Simulation summary

VTiO4 (Pmma) by PBEsol+DMFT -> highest long-lived on-site d-electron moment in the paramagnetic (PM) phase 0.934 μB, maximum short-time (τ = 0) d-shell moment 1.554 μB, effective mass enhancement 4.748
TiVZn4 (P4/mmm), (110) surface, 7.7 Å film by WC (remark: doubtful) -> calculated band gap 0.0 eV
Bi2AsS2 (C2/m), (010) surface, 8.1 Å film by r²SCAN -> E_vac − E_CBM 5.0 eV
ZnSr2Ba (110) (P4mm), 5.7-Å-thick slab by vdW-DF-cx -> WF 0.9 eV
ZrGeO4 (C2/c), Pb(Zr), sublattice concentration 1/4 by MS2 -> calculated width of the largest electronic gap close to EF 1.980 eV, calculated HOMO-LUMO energy gap ΔEHL 1.980 eV
Li2Ba2SbBi (11-20) (P-6m2), 7.4-Å-thick slab by TASK -> E_vac − E_CBM 1.6 eV
Zr2N2O (C2/m), (010) surface, 8.5 Å film by HSE12s -> IP 5.2 eV
ZrV2MgO6 (R3), Vac(O)⁰ (site 2 of 2), 40 atoms/cell by HSE06 -> calculated HOMO-LUMO energy gap ΔEHL 1.029 eV, net magnetic moment of the simulation cell (spin only) 16 μB, highest spin moment of any atom 1.756 μB
CuSr2Ge2 (C2/m) by PET-OMat-S (machine-learned potential) -> K0 43 GPa
MgLa2CBi (P4/mmm), Cd(Mg), sublattice concentration 1/6 by r²SCAN+SOC (remark: doubtful: it includes the strain energy of another functional's geometry) -> substitutional energy 0.4 eV
MoSi7C8 (I-4m2), B(Si) (site 1 of 2), sublattice concentration 1/14 by r²SCAN -> a 6.204 angstrom, unit cell dimension c 8.782 angstrom, average of the 4 shortest interatomic distances from the doping site 1.770 angstrom, volume change per atom -2.535 %
Al4GaFe7 (10-10) (P-3m1), 3.5-Å-thick slab by r²SCAN -> net magnetic moment μ 1.5 μB/atom
PtHfSe2Te2, V(Hf)⁰ in a sheet, vs. pure elements, 36 atoms/cell by HSE06 (remark: doubtful: it includes the strain energy of another functional's geometry) -> E_f 6.0 eV
GaTi3N (P4/mbm) by PBEsol -> density of states N(E) averaged over approximately EF ± 0.2 eV 0.775 states/eV per atom, Hill shear modulus 62.20 GPa, Young's modulus E in the Hill approximation 167.2 GPa, elastic stiffness c11 289.2 GPa, elastic stiffness c12 110.5 GPa, elastic stiffness c13 140.8 GPa
Pb7F12Br2 (P-6), Bi(Pb) (4-fold site), sublattice concentration 1/14 by r²SCAN (remark: doubtful: the cell's symmetry or starting geometry may have kept it from a lower structure) -> substitutional energy 2.3 eV
Co6TaTi5, thin film exposing the (010) face, ~12 Å thick ({110} of the parent cubic lattice), outermost Co replaced by Pt by r²SCAN -> net magnetic moment μ 0.4 μB/atom
AlCr8Ta2Hf (P3m1), V(Cr)⁰ (site 1 of 4), 36 atoms/cell by PBEsol -> density of states N(E) averaged over approximately EF ± 0.4 eV 0.863 states/eV per atom
Zn4CdSeTe4 (R3m) by HSE06 -> calculated direct gap Eg,dir 1.250 eV
In7P2As2Sb3 (P1), Se(Sb) (site 1 of 3), sublattice concentration 1/6 by PBEsol -> a 4.395 angstrom, lattice parameter b 9.774 angstrom, unit cell dimension c 10.75 angstrom, average of the 4 shortest interatomic distances from the doping site 2.758 angstrom, volume change per atom -0.331 %
Al2PAs (C2/m), V(P)⁰, 32 atoms/cell by r²SCAN -> density of states N(E) averaged over approximately EF ± 0.4 eV 0.123 states/eV per atom
Ag4GeSb3Te8 (R-3m), Se(Te) (next to 3 Ag and 3 Sb), Se doping level: 12.5% by HSE06 -> density of states N(E) averaged over approximately EF ± 0.4 eV 0.221 states/eV per atom
Cu4Mg2Ca, thin film exposing the (100) face, ca. 13 Å thick, in the ordered crystal's own setting, outermost Cu sites occupied by Co by PBEsol -> average nearest-neighbour interatomic distance 2.507 angstrom, vertical distance between the top and bottom atoms 11.88 angstrom, shortest interatomic distance between a substituted site and the remainder of the film 2.302 angstrom
AgCuSn (F-43m) by HSE12s -> calculated band gap 0.0 eV
L12 CuAu3, Pb(Au), sublattice concentration 1/24 by OFR2 -> density of states N(E) averaged over approximately EF ± 0.4 eV 0.315 states/eV per atom
ScZrN2 (R-3m), O substituting for N, 1 in 14 by r²SCAN -> density of states N(E) averaged over approximately EF ± 0.4 eV 0.239 states/eV per atom
Zn4S2SeTe (Pmm2), V(Se)⁰, vs. pure elements, 32 atoms/cell by PBEsol -> E_f 3.2 eV
PbCd3SSe3 (Pmm2), Sb substituting for Pb, 1 in 4 by PBEsol -> substitutional energy 1.1 eV
ZnRu2Y3 (110) (P4/mmm), 7.2-Å-thick slab by LDA -> density of states N(E) averaged over approximately EF ± 0.2 eV 0.973 states/eV per atom
AlZnPd2Sr (100) (I-4m2), 6.3-Å-thick slab by rev-vdW-DF2 (remark: doubtful: it includes the strain energy of another functional's geometry) -> surface energy 1.1 J/m²
LaCrSe3 (Pnma), (010) surface, 7.9 Å film by HSE06 -> IP 5.2 eV
Al2InSb3 (100) (C2), 20.0-Å-thick slab by HSE12 -> calculated band gap 1.5 eV
Co5Se8 (I-4m2), O(i)⁰, 26 atoms/cell by r²SCAN -> density of states N(E) averaged over approximately EF ± 0.4 eV 0.586 states/eV per atom